At the r2SCAN+rVV10 with HSE06 band edges level, interstitial P in Bi3SbTe6 [R-3m] (an ordered alloy, in the growth that favours it most, with chemical potentials relative to the elements of 0 eV for P) (remark: a lower state may be missing; not checked against measurements) shows a formation energy with Fermi level at valence band top (charge +5) of 1.61 eV, a formation energy with Fermi level at valence band top (charge +3) of 1.04 eV, a formation energy with Fermi level at valence band top (charge +2) of 1.56 eV, a formation energy with Fermi level at valence band top (charge +1) of 1.73 eV, a formation energy with Fermi level at valence band top (charge -1) of 2.45 eV and a formation energy with Fermi level at valence band top (charge -3) of 4.47 eV.
According to r2SCAN with HSE06 band edges, Gd_Zn in Zn4SeS3 [P-43m, #215] (an ordered alloy, in the growth that favours it most, with chemical potentials relative to the elements of -3 eV for Gd and 0 eV for Zn) (remark: the guest's 4f shell is frozen; not checked against measurements) has a formation energy with Fermi level at valence band top (charge +1) of -0.30 eV, a formation energy with Fermi level at valence band top (charge -1) of 5.66 eV and a formation energy with Fermi level in mid gap of 1.22 eV.
According to r2SCAN+rVV10 with HSE06 band edges, Nb_Ge in Ge4SeS3 [P-1, #2] (an ordered alloy, on the 2i site with 3 S neighbours at a mean 2.44 Å, in the growth that favours it most, with chemical potentials relative to the elements of -2.6 eV for Nb and 0 eV for Ge) (remark: not checked against measurements) has a formation energy with Fermi level at valence band top (charge +2) of 1.78 eV, a formation energy with Fermi level at valence band top (charge +1) of 1.88 eV, a formation energy with Fermi level at valence band top (charge 0) of 2.35 eV, a formation energy with Fermi level at valence band top (charge -1) of 3.55 eV, a formation energy with Fermi level at valence band top (charge -2) of 4.99 eV and a formation energy with Fermi level in mid gap of 2.35 eV.
At the HSE06 level, Au_Y in cubic Y2O3 (on the 24d site with 6 O neighbours at a mean 2.28 Å, with the pure elements as reservoirs) (remark: a hybrid suits this metal reservoir poorly; not checked against measurements) shows a formation energy with Fermi level at valence band top (charge -4) of 26.37 eV.
At the r2SCAN+rVV10 with HSE06 band edges level, Re_In in zincblende InSb [F-43m, #216] (in the growth that favours it most, with chemical potentials relative to the elements of 0 eV for Re and -0.41 eV for In) (remark: an unsure finite-size correction; not checked against measurements) shows a formation energy with Fermi level at valence band top (charge +1) of 3.06 eV, a formation energy with Fermi level at valence band top (charge 0) of 3.20 eV, a formation energy with Fermi level at valence band top (charge -1) of 4.03 eV and a formation energy with Fermi level in mid gap of 3.20 eV.
At the HSE06 level, Ag on Sc's site in cubic Sc2O3 [Ia-3] (on the 8a site with 6 O neighbours at a mean 2.12 Å, with the pure elements as reservoirs) (remark: a hybrid suits this metal reservoir poorly; not checked against measurements) shows a formation energy with Fermi level at valence band top (charge -2) of 15.40 eV.
At the r2SCAN with HSE06 band edges level, Pt on La's site in hexagonal La2O3 [P-3m1] (in the growth that favours it most, with chemical potentials relative to the elements of -0.49 eV for Pt and -7.53 eV for La) (remark: not checked against measurements) shows a formation energy with Fermi level at valence band top (charge +5) of -3.17 eV, a formation energy with Fermi level at valence band top (charge +4) of -2.62 eV, a formation energy with Fermi level at valence band top (charge +3) of -1.75 eV, a formation energy with Fermi level at valence band top (charge +2) of -1.07 eV, a formation energy with Fermi level at valence band top (charge +1) of -0.04 eV and a formation energy with Fermi level at valence band top (charge 0) of 1.87 eV.
According to r2SCAN with HSE06 band edges, As_i in rhombohedral LaAlO3 [R-3c, #167] (in the growth that favours it most, with chemical potentials relative to the elements of 0 eV for As) (remark: a lower state may be missing; the guest may have taken a host atom's site; an unsure finite-size correction; not checked against measurements) has a formation energy with Fermi level at valence band top (charge +5) of -2.09 eV.
At the r2SCAN with HSE06 band edges level, Fe_i in 4H-SiC [P6_3mc, #186] (in the growth that favours it most, with chemical potentials relative to the elements of -0.1 eV for Fe) (remark: a lower state may be missing; an unsure finite-size correction; not checked against measurements) shows a formation energy with Fermi level at valence band top (charge +3) of 2.77 eV.
At the r2SCAN with HSE06 band edges level, Ba_B in Al7BN8 [Cm, #8] (an ordered alloy, in the growth that favours it most, with chemical potentials relative to the elements of -1.12 eV for Ba and -1.72 eV for B) (remark: the host itself is unstable; the chemical potentials are unsure; not checked against measurements) shows a formation energy with Fermi level at valence band top (charge +2) of 1.68 eV.
At the r2SCAN with HSE06 band edges level, Pd_i in cubic perovskite SrTiO3 (in the growth that favours it most, with chemical potentials relative to the elements of 0 eV for Pd) (remark: a lower state may be missing; not checked against measurements) shows a formation energy with Fermi level at valence band top (charge +2) of -0.37 eV, a formation energy with Fermi level at valence band top (charge 0) of 5.38 eV and a formation energy with Fermi level in mid gap of 2.96 eV.
According to r2SCAN with HSE06 band edges, As_P in InAlP2 [P-4m2, #115] (in the growth that favours it most, with chemical potentials relative to the elements of -0.02 eV for As and 0 eV for P) (remark: not checked against measurements) has a formation energy with Fermi level at valence band top (charge 0) of 0.17 eV and a formation energy with Fermi level in mid gap of 0.17 eV.
At the r2SCAN with HSE06 band edges + a polaron self-interaction correction level, Au_Mg in MgZn3Se4 [P-43m, #215] (an ordered alloy, in the growth that favours it most, with chemical potentials relative to the elements of 0 eV for Au and -2.68 eV for Mg) (remark: not checked against measurements) shows a formation energy with Fermi level at valence band top (charge 0) of 1.08 eV.
At the r2SCAN with HSE06 band edges level, Co on Dy's site in Dy2O3 [Ia-3] (on the 8a site with 6 O neighbours at a mean 2.28 Å, in the growth that favours it most, with chemical potentials relative to the elements of -1.86 eV for Co and -7.83 eV for Dy) (remark: the guest's 4f shell is frozen; not checked against measurements) shows a formation energy with Fermi level at valence band top (charge +2) of -0.20 eV, a formation energy with Fermi level at valence band top (charge +1) of 0.53 eV, a formation energy with Fermi level at valence band top (charge 0) of 2.01 eV, a formation energy with Fermi level at valence band top (charge -1) of 4.43 eV, a formation energy with Fermi level at valence band top (charge -2) of 9.39 eV and a formation energy with Fermi level at valence band top (charge -3) of 14.93 eV.
At the r2SCAN+rVV10 with HSE06 band edges level, interstitial Mn in AlSb [F-43m] (in the growth that favours it most, with chemical potentials relative to the elements of -0.45 eV for Mn) (remark: a lower state may be missing; the guest may have taken a host atom's site; not checked against measurements) shows a formation energy with Fermi level at valence band top (charge -1) of 3.87 eV.
At the r2SCAN with HSE06 band edges level, Er_Ce in ceria (CeO2) [Fm-3m, #225] (with chemical potentials relative to the elements of 0 eV for Er and 0 eV for Ce) (remark: the guest's 4f shell is frozen; not checked against measurements) shows a formation energy with Fermi level at valence band top (charge +2) of 0.54 eV, a formation energy with Fermi level at valence band top (charge +1) of 1.40 eV, a formation energy with Fermi level at valence band top (charge -1) of 3.28 eV and a formation energy with Fermi level in mid gap of 1.47 eV.